Q: What does DD-PBE0 on HSE06 geometries give for C_i in 4H-silicon carbide (4H polytype, charge 0, spin 1, about Cs symmetry, nucleus: C with 4 Si at 1.85 to 1.91 Å, 3.75 Å from the atom with the most spin, mean of 4 alike)?
A: The A_iso(¹³C) is 17.4 MHz, the anisotropic ¹³C HFC A_aniso (A∥ = A_iso + 2A_aniso) is 1.58 MHz and the site spin magnetisation (Voronoi-cell integration) is 0.033 electrons.